{"compound": "RuTi", "space_group": "Pm-3m", "system": "Fe incorporated on the Ti sublattice", "method": "PBEsol on r2SCAN geometries", "remark": "not checked against measurements", "Fe impurity formation energy, referenced to bulk Fe and bulk Ti [eV]": 1.95}
{"compound": "free-standing (100) slab of antipolar orthorhombic (Pbca) HfO2 with 6 cation layers", "system": "HF adsorbed on both surfaces at 2 per 26 Å² each, indexed to lattice parameters 10.0, 5.2 and 5.0 Å", "method": "r2SCAN+rVV10", "remark": "not checked against measurements; the bare film is only metastable; sensitive to the arrangement of H", "IP − IP_bare (each from the bulk valence band edge and averaged over both faces) [eV]": 0.13}
{"compound": "wurtzite aluminium nitride", "space_group": "P6_3mc", "system": "complex of Ga incorporated on the Al sublattice and Ge incorporated on the Al sublattice, spin-1/2 center with charge 0, near-Cs symmetry", "method": "DD-PBE0 on HSE06 geometries", "remark": "this charge is never the stable one", "integrated spin density summed over all Al sites [electrons]": 0.18, "integrated spin density summed over all Ga sites [electrons]": 0.00, "integrated spin density summed over all Ge sites [electrons]": 0.27, "integrated spin density summed over all N sites [electrons]": 0.54}
{"compound": "thermal ALD of NiSi on Ni/Si-terminated NiSi(010) (axes b < a < c) from NiCp2, then SiCl4, then H2", "system": "doses: 10 Pa for 2 s then 100 Pa for 10 s then 100 Pa for 10 s, with 5 s purges", "method": "a mean-field microkinetic model on rev-vdW-DF2 (worse than guessing on published processes)", "remark": "this model missed its lab check; growth from the precursor alone may be false; the model has no sink for the precursor's carbon, so any that stays limits growth; saturation is unsure, as dense layers rebuild the surface; no growth of NiSi; that may be false, as this functional puts deposition too far uphill; not yet steady; deposition starts late, within 200 more cycles", "net Ni growth per cycle at 100 °C [atoms/nm²]": 0.084, "net Si growth per cycle at 100 °C [atoms/nm²]": 0.00}
{"compound": "amorphous multicomponent oxide with In, Ga and Zn cations in a mole ratio of 2:1:3", "system": "Ga atom (bonded to 4 O at 1.81 to 1.88 Å), undefected host, quenched structure no. 5", "method": "HSE06 on r2SCAN geometries", "remark": "such values missed their lab check; a learned potential made the glass", "⁷¹Ga quadrupole coupling C_Q (eQV_zz/h) [MHz]": -19.2}
{"compound": "interstitial H near the SiO2/Ge(001) interface", "system": "d = 1.0 Å from interface 2 into a-SiO2, bonding: 1 O (q = +1), 1 Ge (q = -1)", "method": "HSE06", "remark": "one site in one model; the H stays a proton, with its electrons on the stack's own atoms", "net spin magnetic moment in charge state 0 [μB]": 1, "closest-neighbor bond length of the H atom, to O, charge state 0 [Å]": 0.965, "IAO charge on the hydrogen atom (q = 0) [e]": 0.42, "largest Hirshfeld atomic magnetic moment, on Ge, in charge state 0 [μB]": 0.38}
{"compound": "β-Si3N4(0001) with 6.0 × 10¹⁴ NH2/cm² and 6.0 × 10¹⁴ NH/cm²", "system": "etch step (*N)2(*NH)ZrF + HF(g) → (*N)2ZrF2···*NH2 (HF adding across the Zr-N back bond (to *NH); Zr in place of the reacting Si atom; the site also has a dative bond to *NH), periodic slab with a lateral area of 1.50 nm²", "method": "HSE06-D3(BJ)//r2SCAN+rVV10", "remark": "not checked against measurements", "energy change on adsorption of the intact reactant (negative if bound) [eV]": -0.69, "ΔE_rxn from isolated reactants to product [eV]": -1.58}
{"compound": "TiSi2 (titanium disilicide)", "space_group": "Cmcm", "system": "complex of C in an interstitial position and a vacant Ti site, in a hole beside the vacant site", "method": "PBEsol + defect scattering theory", "remark": "not checked against measurements", "Δρ_0,avg/c in the dilute limit [μΩ cm per at.%]": 85.2}
{"compound": "amorphous In-Ga oxide (In:Ga = 1:5)", "system": "O atom (bonded to 1 In and 2 Ga; 3.89 Å from the defect) at interstitial H (charge -1; as a hydroxyl; nearest metals Ga at 2.6 Å, Ga at 2.6 Å, Ga at 2.8 Å, Ga at 2.8 Å and In at 3.0 Å)", "method": "r2SCAN", "remark": "not checked against measurements; a learned potential made the glass; the structure isn't a minimum in HSE06; metals trap two of the electrons, and in HSE06 such forms are almost never as stable as charge +1; includes a lasting rearrangement of the glass; without the cell's charged background, about 0.2 eV higher per unit of positive charge; with the core hole its sign may differ", "ΔE_B(O 1s, initial state) with respect to the pristine-film O average [eV]": 0.14, "initial-state ΔBE(O 1s) vs. the same atom without the defect [eV]": 0.19}
{"compound": "Mo(s) formation from Mo(PF3)6(g) and 2 N2O(g) with 2 POF3(g), 4 PF3(g) and 2 N2(g) as by-products", "method": "ωB97M(2) with measured sublimation enthalpies", "remark": "the same calculation in ωB97M-V missed its lab check", "change in enthalpy on reaction, ΔH, at 298 K [eV]": -4.67}
{"compound": "regular O atom (as a self-trapping site) near the interface of amorphous HfO2 on amorphous SiO2", "system": "layer: amorphous HfO2, distance from interface 2: 4.6 Å, bonded atoms: 2 Hf", "method": "TASK", "remark": "one site in one model; the glass itself may hold the carrier; the defect moves or rebonds away from this site; not converged with the cell's size; the same calculation in HSE06 missed its lab check", "trap energy E_T − E_V for the +3/0 transition, with respect to the a-HfO2 valence band [eV]": 0.23}
{"compound": "amorphous multicomponent oxide with In, Ga and Zn cations in a mole ratio of 2:3:1", "system": "O atom (neighbours Ga at 1.94 Å (which has 5 O), Ga at 1.95 Å (5 O), Ga at 2.15 Å (5 O), In at 2.18 Å (5 O); 2.49 Å from the defect) at an O vacancy (charge 0; the missing O was bonded to 1 In and 2 Ga; nearest metals Ga at 1.5 Å, Ga at 1.5 Å, In at 2.3 Å, Ga at 2.7 Å and Ga at 3.5 Å), 1 eV line broadening, absolute energy scale set by the measured peak of ZnO", "method": "r2SCAN with a full core hole", "remark": "such values missed their lab check; a learned potential made the glass", "X-ray absorption onset E_onset at the O K edge (0.25 Mb criterion) [eV]": 532.25, "centroid energy of the O K-edge absorption spectrum between 528 and 548 eV [eV]": 538.87, "X-ray absorption peak energy E_p (O K edge, 1st of 2 peaks) [eV]": 535.0, "photon energy of O K-edge absorption peak 2 of 2 [eV]": 540.8}
{"compound": "one adsorbed Ir atom on a (111)-oriented Ni substrate compressed by 1.5% along both in-plane directions", "method": "RPBE", "remark": "the same calculation in r2SCAN+rVV10 missed its lab check on metal adatoms", "E_b of the adatom relative to the free atom (negative = bound) [eV]": -4.446}
{"compound": "O interstitial at SiO2/polar GaN interfaces", "system": "3.0 Å into the GaN from interface 1, the Ga face, (0001), of GaN against SiO2, bonded to 4 Ga at charge +2, bonded to 3 Ga + 1 N at charge 0", "method": "HSE06", "remark": "one site in one model; includes a wider rearrangement of the stack; the defect moves or rebonds away from this site; this method missed its lab check", "vertical CTL from q = +2 to q = +1 with respect to the GaN VBM [eV]": 2.26, "reorganization energy in the final charge state, q = +2 → +1 [eV]": 0.89, "vertical CTL from q = +1 to q = +2 with respect to the GaN VBM [eV]": 0.53, "reorganization energy in the final charge state, q = +1 → +2 [eV]": 0.85, "ΔQ (+2/+1) [amu^½ Å]": 2.4}
{"compound": "Br in the symmetric tilt Σ3(111)/[1-10] GB of fcc Cu", "system": "one solute per 0.66 nm² of boundary area", "method": "PBEsol", "remark": "the same calculation in r2SCAN missed its lab check", "segregation energy at the most stable site, relative to a substitutional site in bulk Cu (negative = favorable segregation) [eV]": 0.00}
{"compound": "amorphous multicomponent oxide with In, Ga and Zn cations in a mole ratio of 1:2:1", "system": "O atom (bonded to 2 In and 1 Ga at 1.82 to 2.16 Å), undefected host, quenched structure no. 7", "method": "r2SCAN", "remark": "such values missed their lab check; a learned potential made the glass", "¹⁷O NMR quadrupolar coupling parameter C_Q [MHz]": 5.34, "quadrupolar asymmetry parameter η_Q": 0.46}